First-principles data

4H-carborundum (P63mc), ruthenium-on-silicon substitution (Ru_Si), 4H, Si(h) site, q = +1, S = 1/2, n_def = 1×10²⁰ cm⁻³, no phonon-carrier scattering
functional: PBEsol (partly with r²SCAN force constants) + T-matrix and Boltzmann transport
remark: the same calculation in r2SCAN missed its lab check on dopants that give free carriers; the defect's scattering is probably a little low; leaves out scattering by the defect's spin or reorientation; rough, as its electronic state depends on the k-points; the force constants are rough; sensitive to a small gap between the defect's levels
mode-averaged phonon-defect scattering rate at 2 THz with only the interatomic force constants (IFCs) perturbed: 0.12 ns⁻¹
mode-averaged phonon-defect scattering rate at 3 THz with only the interatomic force constants (IFCs) perturbed: 0.61 ns⁻¹
mode-averaged phonon-defect scattering rate at 4 THz with only the interatomic force constants (IFCs) perturbed: 2.1 ns⁻¹
mode-averaged phonon-defect scattering rate at 6 THz with only the interatomic force constants (IFCs) perturbed: 37 ns⁻¹
mode-averaged phonon-defect scattering rate at 8 THz with only the interatomic force constants (IFCs) perturbed: 92 ns⁻¹
mode-averaged phonon-defect scattering rate at 12 THz with only the interatomic force constants (IFCs) perturbed: 67 ns⁻¹

wurtzite zinc monoxide (P63mc), rhodium-on-zinc substitution (Rh_Zn), neutral defect with 3 unpaired electrons, concentration 1 × 10²⁰ cm⁻³
functional: r²SCAN + T-matrix and Boltzmann transport
remark: this method missed its lab check; leaves out scattering by the defect's spin or reorientation
mode-averaged phonon-defect scattering rate at 1.5 THz with only the interatomic force constants (IFCs) perturbed: 6.3 ns⁻¹
mode-averaged phonon-defect scattering rate at 2 THz with only the interatomic force constants (IFCs) perturbed: 93 ns⁻¹
mode-averaged phonon-defect scattering rate at 3 THz with only the interatomic force constants (IFCs) perturbed: 37 ns⁻¹
mode-averaged phonon-defect scattering rate at 4 THz with only the interatomic force constants (IFCs) perturbed: 36 ns⁻¹

IGZO (R3m), bromine-on-oxygen substitution (Br_O), ordered cell, site: O (nearest neighbors 1 Ga, 3 Zn), charge state: +1, defect conc.: 1e20 cm^-3, carrier scattering excluded
functional: r²SCAN + T-matrix and Boltzmann transport
remark: this method missed its lab check on dopants that give free carriers; the defect's scattering is probably a little low; the real, disordered material conducts heat much less well
mode-averaged phonon-defect scattering rate at 0.5 THz with only the interatomic force constants (IFCs) perturbed: 0.0053 ns⁻¹
mode-averaged phonon-defect scattering rate at 1 THz with only the interatomic force constants (IFCs) perturbed: 0.14 ns⁻¹
mode-averaged phonon-defect scattering rate at 1.5 THz with only the interatomic force constants (IFCs) perturbed: 1.5 ns⁻¹
mode-averaged phonon-defect scattering rate at 2 THz with only the interatomic force constants (IFCs) perturbed: 22 ns⁻¹
mode-averaged phonon-defect scattering rate at 3 THz with only the interatomic force constants (IFCs) perturbed: 60 ns⁻¹
mode-averaged phonon-defect scattering rate at 4 THz with only the interatomic force constants (IFCs) perturbed: 62 ns⁻¹

baddeleyite-type hafnium(IV) oxide, iron-on-hafnium substitution (Fe_Hf), defect conc. 1E20/cm3, q = -2, 4 unpaired e⁻, excl. free-carrier scattering
functional: r²SCAN + T-matrix and Boltzmann transport
remark: this method missed its lab check on dopants that give free carriers; the defect's scattering is probably a little low; leaves out scattering by the defect's spin or reorientation; the host's anharmonic force constants fit less well than usual
mode-averaged phonon-defect scattering rate at 1.5 THz with only the interatomic force constants (IFCs) perturbed: 5.3 ns⁻¹
mode-averaged phonon-defect scattering rate at 2 THz with only the interatomic force constants (IFCs) perturbed: 51 ns⁻¹
mode-averaged phonon-defect scattering rate at 3 THz with only the interatomic force constants (IFCs) perturbed: 83 ns⁻¹
mode-averaged phonon-defect scattering rate at 4 THz with only the interatomic force constants (IFCs) perturbed: 65 ns⁻¹
mode-averaged phonon-defect scattering rate at 6 THz with only the interatomic force constants (IFCs) perturbed: 83 ns⁻¹
mode-averaged phonon-defect scattering rate at 8 THz with only the interatomic force constants (IFCs) perturbed: 86 ns⁻¹

wurtzite aluminium nitride, silver-on-aluminum substitution (Ag_Al), defect conc. 1E20/cm3, q = +1, 3 unpaired e⁻, excl. free-carrier scattering
functional: r²SCAN + T-matrix and Boltzmann transport
remark: this method missed its lab check on dopants that give free carriers; the defect's scattering is probably a little low; leaves out scattering by the defect's spin or reorientation
mode-averaged phonon-defect scattering rate at 2 THz with only the interatomic force constants (IFCs) perturbed: 0.58 ns⁻¹
mode-averaged phonon-defect scattering rate at 3 THz with only the interatomic force constants (IFCs) perturbed: 3.5 ns⁻¹
mode-averaged phonon-defect scattering rate at 4 THz with only the interatomic force constants (IFCs) perturbed: 16 ns⁻¹
mode-averaged phonon-defect scattering rate at 6 THz with only the interatomic force constants (IFCs) perturbed: 200 ns⁻¹
mode-averaged phonon-defect scattering rate at 8 THz with only the interatomic force constants (IFCs) perturbed: 110 ns⁻¹
mode-averaged phonon-defect scattering rate at 12 THz with only the interatomic force constants (IFCs) perturbed: 110 ns⁻¹

α-gallium sesquioxide (R-3c), aluminum in an interstitial position (Al_i), N_defect = 1e20 cm^-3, charge state +3, free-carrier scattering omitted
functional: PBEsol (partly with r²SCAN force constants) + T-matrix and Boltzmann transport
remark: the same calculation in r2SCAN missed its lab check on dopants that give free carriers; the defect's scattering is probably a little low
mode-averaged phonon-defect scattering rate at 1.5 THz with only the interatomic force constants (IFCs) perturbed: 12 ns⁻¹
mode-averaged phonon-defect scattering rate at 2 THz with only the interatomic force constants (IFCs) perturbed: 43 ns⁻¹
mode-averaged phonon-defect scattering rate at 3 THz with only the interatomic force constants (IFCs) perturbed: 270 ns⁻¹
mode-averaged phonon-defect scattering rate at 4 THz with only the interatomic force constants (IFCs) perturbed: 160 ns⁻¹
mode-averaged phonon-defect scattering rate at 6 THz with only the interatomic force constants (IFCs) perturbed: 180 ns⁻¹
mode-averaged phonon-defect scattering rate at 8 THz with only the interatomic force constants (IFCs) perturbed: 220 ns⁻¹

bixbyite diindium trioxide (Ia-3), gold-on-indium substitution (Au_In), indium site of S6 point symmetry, uncharged, [defect] = 1 × 10²⁶ m⁻³
functional: r²SCAN + T-matrix and Boltzmann transport
remark: this method missed its lab check
mode-averaged phonon-defect scattering rate at 0.5 THz with only the interatomic force constants (IFCs) perturbed: 0.029 ns⁻¹
mode-averaged phonon-defect scattering rate at 1 THz with only the interatomic force constants (IFCs) perturbed: 0.38 ns⁻¹
mode-averaged phonon-defect scattering rate at 1.5 THz with only the interatomic force constants (IFCs) perturbed: 1.7 ns⁻¹
mode-averaged phonon-defect scattering rate at 2 THz with only the interatomic force constants (IFCs) perturbed: 5.3 ns⁻¹
mode-averaged phonon-defect scattering rate at 3 THz with only the interatomic force constants (IFCs) perturbed: 27 ns⁻¹
mode-averaged phonon-defect scattering rate at 4 THz with only the interatomic force constants (IFCs) perturbed: 45 ns⁻¹

hexagonal gallium mononitride, cobalt-on-gallium substitution (Co_Ga), N_defect = 1e20 cm^-3, charge state +2, free-carrier scattering omitted
functional: HSE06 (partly with r²SCAN force constants) + T-matrix and Boltzmann transport
remark: the same calculation in r2SCAN missed its lab check on dopants that give free carriers; the defect's scattering is probably a little low; the change in the bonds probably reaches beyond the atoms calculated; from a small supercell, whose images affect the defect strongly
mode-averaged phonon-defect scattering rate at 1 THz with only the interatomic force constants (IFCs) perturbed: 0.0091 ns⁻¹
mode-averaged phonon-defect scattering rate at 1.5 THz with only the interatomic force constants (IFCs) perturbed: 0.059 ns⁻¹
mode-averaged phonon-defect scattering rate at 2 THz with only the interatomic force constants (IFCs) perturbed: 0.24 ns⁻¹
mode-averaged phonon-defect scattering rate at 3 THz with only the interatomic force constants (IFCs) perturbed: 2.0 ns⁻¹
mode-averaged phonon-defect scattering rate at 4 THz with only the interatomic force constants (IFCs) perturbed: 11 ns⁻¹
mode-averaged phonon-defect scattering rate at 6 THz with only the interatomic force constants (IFCs) perturbed: 52 ns⁻¹

β-trisilicon tetranitride, sulfur-on-nitrogen substitution (S_N), N 2c site on the threefold axis, -1 charge state, free-carrier scattering neglected, defect concentration 1 × 10²⁰ cm⁻³
functional: r²SCAN + T-matrix and Boltzmann transport
remark: this method missed its lab check on dopants that give free carriers; the defect's scattering is probably a little low; this method makes the pure crystal's conductivity far too high
mode-averaged phonon-defect scattering rate at 2 THz with only the interatomic force constants (IFCs) perturbed: 0.52 ns⁻¹
mode-averaged phonon-defect scattering rate at 3 THz with only the interatomic force constants (IFCs) perturbed: 7.6 ns⁻¹
mode-averaged phonon-defect scattering rate at 4 THz with only the interatomic force constants (IFCs) perturbed: 9.5 ns⁻¹
mode-averaged phonon-defect scattering rate at 6 THz with only the interatomic force constants (IFCs) perturbed: 140 ns⁻¹
mode-averaged phonon-defect scattering rate at 8 THz with only the interatomic force constants (IFCs) perturbed: 140 ns⁻¹
mode-averaged phonon-defect scattering rate at 12 THz with only the interatomic force constants (IFCs) perturbed: 130 ns⁻¹

sphalerite zinc monoselenide, phosphorus-on-zinc substitution (P_Zn), N_defect = 1e20 cm^-3, charge state +1, free-carrier scattering omitted
functional: HSE06 (partly with r²SCAN force constants) + T-matrix and Boltzmann transport
remark: the same calculation in r2SCAN missed its lab check on dopants that give free carriers; the defect's scattering is probably a little low; from a small supercell, whose images affect the defect strongly; rough, as an atom is too loosely held to be harmonic
mode-averaged phonon-defect scattering rate at 0.5 THz with only the interatomic force constants (IFCs) perturbed: 58 ns⁻¹
mode-averaged phonon-defect scattering rate at 1 THz with only the interatomic force constants (IFCs) perturbed: 110 ns⁻¹
mode-averaged phonon-defect scattering rate at 1.5 THz with only the interatomic force constants (IFCs) perturbed: 71 ns⁻¹
mode-averaged phonon-defect scattering rate at 2 THz with only the interatomic force constants (IFCs) perturbed: 53 ns⁻¹
mode-averaged phonon-defect scattering rate at 3 THz with only the interatomic force constants (IFCs) perturbed: 48 ns⁻¹

cubic gallium(III) antimonide, nitrogen-on-antimony substitution (N_Sb), with 1 × 10²⁰ cm⁻³ of charge-neutral defects
functional: r²SCAN + T-matrix and Boltzmann transport
remark: this method missed its lab check
mode-averaged phonon-defect scattering rate at 0.5 THz with only the interatomic force constants (IFCs) perturbed: 0.010 ns⁻¹
mode-averaged phonon-defect scattering rate at 1 THz with only the interatomic force constants (IFCs) perturbed: 0.65 ns⁻¹
mode-averaged phonon-defect scattering rate at 1.5 THz with only the interatomic force constants (IFCs) perturbed: 15 ns⁻¹
mode-averaged phonon-defect scattering rate at 2 THz with only the interatomic force constants (IFCs) perturbed: 92 ns⁻¹
mode-averaged phonon-defect scattering rate at 3 THz with only the interatomic force constants (IFCs) perturbed: 17 ns⁻¹

α-Al2O3 (R-3c), Hf on Al's site, charge -1, no free-carrier scattering, 1e20 defects/cm³
functional: HSE06 (partly with r²SCAN force constants) + T-matrix and Boltzmann transport
remark: the same calculation in r2SCAN missed its lab check on dopants that give free carriers; the defect's scattering is probably a little low
mode-averaged phonon-defect scattering rate at 2 THz with only the interatomic force constants (IFCs) perturbed: 1.7 ns⁻¹
mode-averaged phonon-defect scattering rate at 3 THz with only the interatomic force constants (IFCs) perturbed: 10 ns⁻¹
mode-averaged phonon-defect scattering rate at 4 THz with only the interatomic force constants (IFCs) perturbed: 40 ns⁻¹
mode-averaged phonon-defect scattering rate at 6 THz with only the interatomic force constants (IFCs) perturbed: 250 ns⁻¹
mode-averaged phonon-defect scattering rate at 8 THz with only the interatomic force constants (IFCs) perturbed: 170 ns⁻¹
mode-averaged phonon-defect scattering rate at 12 THz with only the interatomic force constants (IFCs) perturbed: 200 ns⁻¹